Computed values

r2SCAN+rVV10 gives the (111) facet of Hg₃Te₂I₂ (space group Cmm2) (remark: may be polar) a surface energy per unit area of 0.31 J m⁻².